First-principles data

DFT-r2SCAN predicts that AgPd11Cu4B2 (Pm) (widely separated impurity pair) (remark: doubtful: the cells may differ in a second way, such as a distortion that only some of them made, so their differences needn't come from the stated change) has a density of electronic states g(E) within roughly 0.4 eV on either side of the Fermi level of 0.397 states/eV per atom and a binding energy E_b of the defect pair (negative for attraction) of -0.029 eV.
DFT (LDA) gives the (100) surface of Y2Sc5N7 (C2/m) (10.2 Å film) a VBM depth below vacuum of 3.31 eV.
MS0 predicts that a selenium-for-arsenic substitution in K2CaMgAs2 (P-4m2) (on 1 of 8 sublattice sites) (remark: doubtful: it includes the strain energy of another functional's geometry) has a substitution energy E_sub of -0.21 eV.
SCAN+rVV10 predicts that the SrGaTaO5 (010) surface (C2/c) (film thickness 9.2 Å) has a VBM depth below vacuum of 5.88 eV.
HISS gives CdSnGe2O7 (Imma) a calculated maximum gap around the Fermi energy of 3.802 eV and a calculated ε(lowest unoccupied) − ε(highest occupied) of 3.802 eV.
SevenNet-l3i5 (machine-learned potential) predicts that IrCo4Ag3 (P3m1) has an elastic tensor component C44 of 24.84 GPa, a Poisson's ratio ν_H in the Hill approximation of 0.386, a longitudinal acoustic velocity (polycrystalline average) of 4.298 km s⁻¹, a transverse sound velocity v_t of the polycrystalline aggregate of 1.851 km s⁻¹ and a Debye temperature derived from elastic moduli of 257.5 K.
HSE12s gives the (11-20) surface of SrZrPI (R3m) (4.0 Å film) (remark: doubtful: this k-mesh is coarse for a metal) an EA of 2.59 eV.
DFT-PBEsol gives a bromine-for-chlorine substitution (site 2 of 2) in Rb4AuICl2 (P2/m) (on 1 of 8 sublattice sites) a substitution energy E_sub of 0.23 eV.
DFT-PBEsol gives the (111) surface of L12 Fe3Ni (Pm-3m) (8.0 Å film) a surface energy per unit area of 2.58 J/m2.
optPBE-vdW predicts that the Zr2PtPdGa2 (11-20) surface (P-6m2) (film thickness 4.5 Å) (remark: doubtful: it includes the strain energy of another functional's geometry) has a surface energy per unit area of 1.60 J/m2.
DFT-PBEsol gives neutral boron in an interstitial position in Ta5NbMo6 (Immm) (24 atoms per supercell) a density of electronic states g(E) within roughly 0.4 eV on either side of the Fermi level of 0.628 states/eV per atom.
r2SCAN+rVV10+SOC gives the Sc5Pt4Sn (101) surface (P4/mmm) (film thickness 12.8 Å) an E_vac − E_F of 4.02 eV.
DFT-r2SCAN gives the Mg4NiO5 (100) surface (C2/m) (film thickness 17.1 Å) an E_vac − E_F of 4.22 eV.
DFT-r2SCAN predicts that a bismuth-for-silicon substitution (next to 3 Co, 5 Hf and 1 Si) in Hf2CoSi2 (C2/m) (on 1 of 12 sublattice sites) has a lattice constant a of 9.750 angstrom, a lattice constant b of 3.912 angstrom, a unit-cell edge length c of 9.403 angstrom, an average bond length at the dopant site (9 nearest neighbors) of 2.775 angstrom and a change in average atomic volume of 3.064 %.
GAM predicts that Se substituting for S (next to 1 Cd and 3 Mo) in Mo6CdS8 (R-3) (1 in 16) (remark: doubtful: it includes the strain energy of another functional's geometry) has a substitution energy E_sub of 0.56 eV.
DFT-PBEsol predicts that Y4Ga2O (I4/mmm) has a frequency of the lowest Γ-point optical mode (negative values denote imaginary frequencies) of 83.73 cm-1.
rev-vdW-DF2 predicts that a lithium-for-germanium substitution in GeS2 (P42/nmc) (on 1 of 8 sublattice sites) (remark: doubtful) has a total magnetization of the cell of 0.097 Bohr magnetons and a largest on-site spin moment of 0.009 Bohr magnetons.
DFT-r2SCAN predicts that a silver-for-titanium substitution in Zr3Ti3NiSb2 (P31m) (on 1 of 9 sublattice sites) has a substitution energy E_sub of 0.74 eV.
DFT-PBEsol predicts that MgScZr2 (P4mm) has a heat of formation of -0.01 eV per atom.
DFT-r2SCAN predicts that the SrPtAgGa2 (100) surface (P4/nmm) (film thickness 4.4 Å) has a density of electronic states g(E) within roughly 0.2 eV on either side of the Fermi level of 0.526 states/eV per atom.
DFT-HSE06 gives the (101) surface of RhAuIn4 (P4/mmm) (3.7 Å film) a calculated band gap of 0.00 eV.
HISS gives In4AlN5 (Cm) a calculated band gap of 1.86 eV.
SevenNet-l3i5 (machine-learned potential) gives ZrGe3O8 (P2) a Debye temperature derived from elastic moduli of 558.9 K.
vdW-DF3-opt1 predicts that the Y2Pt6Si (100) surface (C2/m) (film thickness 9.3 Å) has a density of electronic states g(E) within roughly 0.2 eV on either side of the Fermi level of 0.504 states/eV per atom.
DFT-HSE06 gives the ordered Hg0.5Zn0.5O (11-20) surface (R-3m) (film thickness 4.8 Å) a VBM depth below vacuum of 6.41 eV.
DFT-PBEsol gives BiAs3 (R-3m) a volume of 25.3 Å³/atom.
MS-PBEl gives the BaAuSn (11-20) surface (P63/mmc) (film thickness 9.4 Å) a density of electronic states g(E) within roughly 0.2 eV on either side of the Fermi level of 1.087 states/eV per atom.
DFT-PBEsol gives a (110) film of La2AuCu (about 8 Å thick (on the ordered crystal's own axes), with Pt for the outermost Au) a calculated band gap of 0.00 eV.
OFR2 predicts that the (101) surface of NiAu2Zn3 (P4/mmm) (8.6 Å film) (remark: doubtful: it includes the strain energy of another functional's geometry) has a surface energy per unit area of 1.23 J/m2.
DFT-HSE06 predicts that Sc2Ni2Si (C2/c) has a calculated band gap of 0.00 eV.
DFT-PBEsol predicts that RuPt2 (I4/mmm) has a density of electronic states g(E) within roughly 0.2 eV on either side of the Fermi level of 1.408 states/eV per atom and an average Fermi velocity of 4.012 10⁵ m/s.
DFT-r2SCAN gives a (101)-oriented film of WRh3Al2 (thickness ≈ 11 Å, indexed as {301} in the underlying tetragonal cell, Ga substituted for the outermost Al) an E_vac − E_F of 4.07 eV.